Computed values

## Si3C (R3m, No. 160), aluminum incorporated on the silicon sublattice (Al_Si) (next to 3 C), 1 in 21
GGA-PBEsol results
density of states within about 0.4 eV of the Fermi energy: 0.217 states/eV per atom

## TiTaW2Mo4 (R-3m), Fe substituting for Ti, 1 in 4
LDA results
remark: doubtful: the k-mesh, or the interpolation on it, may be too coarse
density of states within about 0.4 eV of the Fermi energy: 0.597 states/eV per atom

## ZnMn (Pm-3m, No. 221), neutral antisite manganese on the zinc sublattice (Mn_Zn), 32-atom cell
r²SCAN results
density of states within about 0.4 eV of the Fermi energy: 0.538 states/eV per atom
near-EF spin polarization: -30.44 %
net magnetic moment of the simulation cell (spin only): 54.64 Bohr magnetons
largest on-site spin moment: 3.560 Bohr magnetons

## SrAg4Sb2 (R-3m), Cd substituting for Ag (14-fold site), 25% Cd
r2SCAN+D3(BJ) results
density of states within about 0.4 eV of the Fermi energy: 0.219 states/eV per atom

## Pd2Si (Pnma, No. 62)
GGA-PBEsol results
density of states within about 0.4 eV of the Fermi energy: 0.192 states/eV per atom

## ReMo2WSe8 (Imm2, No. 44), phosphorus incorporated on the selenium sublattice (P_Se) (site 3 of 4), 6.25% P
optB88-vdW results
density of states within about 0.4 eV of the Fermi energy: 0.241 states/eV per atom

## PdTiZr2Si4 (Pm, No. 6), germanium incorporated on the silicon sublattice (Ge_Si) (next to 2 Pd, 5 Si, 2 Ti and 3 Zr), 12.5% Ge
r²SCAN results
density of states within about 0.4 eV of the Fermi energy: 0.412 states/eV per atom

## Nb3TaS4Se4 (P3m1, No. 156), nitrogen incorporated on the sulfur sublattice (N_S) (site 1 of 4), 25% N
PBE+D3(BJ) results
density of states within about 0.4 eV of the Fermi energy: 0.559 states/eV per atom

## PbSi3C3Sn, two-dimensional crystal
GGA-PBEsol results
remark: doubtful
density of states within about 0.4 eV of the Fermi energy: 0.213 states/eV per atom

## Hf3Al4C6 (R-3m, No. 166)
GGA-PBEsol results
density of states within about 0.4 eV of the Fermi energy: 0.139 states/eV per atom

## SnAgLi2 (Fm-3m, No. 225), neutral antisite lithium on the tin sublattice (Li_Sn), 32-atom cell
LAK results
density of states within about 0.4 eV of the Fermi energy: 0.295 states/eV per atom

## AlRuTi2 (P4/mmm, No. 123), gallium incorporated on the aluminum sublattice (Ga_Al), 25% Ga
GGA-PBEsol results
remark: doubtful: the average over energy may be far from the value at the Fermi level itself, and can even change the other way
density of states within about 0.4 eV of the Fermi energy: 0.819 states/eV per atom

## CaAs3 (C2/m, No. 12)
r²SCAN results
density of states within about 0.4 eV of the Fermi energy: 0.084 states/eV per atom

## Pd6GeSi2 (P3, No. 143)
AM05 results
density of states within about 0.4 eV of the Fermi energy: 0.227 states/eV per atom

## TiHfWNbO8 (Pm, No. 6)
r2SCAN+rVV10 results
density of states within about 0.4 eV of the Fermi energy: 0.407 states/eV per atom

## ordered Zr0.5Ti0.5Si2 (F222, No. 22), neutral missing silicon atom (v_Si) (next to 9 Si, 3 Ti and 2 Zr), 36-atom cell
GGA-PBEsol results
density of states within about 0.4 eV of the Fermi energy: 0.448 states/eV per atom

## WTiCP (P-6m2, No. 187), sulfur incorporated on the phosphorus sublattice (S_P) (next to 6 Ti), 1 in 8
GGA-PBE results
density of states within about 0.4 eV of the Fermi energy: 0.397 states/eV per atom

## SnTiS2Se2 (P3m1, No. 156), phosphorus incorporated on the sulfur sublattice (P_S) (site 2 of 2), 12.5% P
PBE+D3(BJ) results
density of states within about 0.4 eV of the Fermi energy: 0.303 states/eV per atom

## ZrHfSe2Te2 (P2/m, No. 10), iodine incorporated on the tellurium sublattice (I_Te), 1 in 8
rVV10 results
density of states within about 0.4 eV of the Fermi energy: 0.312 states/eV per atom

## WNbS3Se, two-dimensional crystal
GFN1-xTB (tight binding) results
density of states within about 0.4 eV of the Fermi energy: 0.556 states/eV per atom

## AlY2Si2 (C2/m, No. 12), under +1.5% of biaxial strain in the (001) plane
GGA-PBEsol results
density of states within about 0.4 eV of the Fermi energy: 0.436 states/eV per atom

## ordered Sn0.5Si4.5C (Cm, No. 8)
r2SCAN+rVV10 results
density of states within about 0.4 eV of the Fermi energy: 0.234 states/eV per atom

## Mo2WNbS8 (P1, No. 1), neutral missing sulfur atom (v_S) (site 6 of 8), 24-atom cell
r2SCAN+rVV10 results
density of states within about 0.4 eV of the Fermi energy: 0.229 states/eV per atom

## ZnSiSb2 (R3m, No. 160)
vdW-DF-cx results
density of states within about 0.4 eV of the Fermi energy: 0.238 states/eV per atom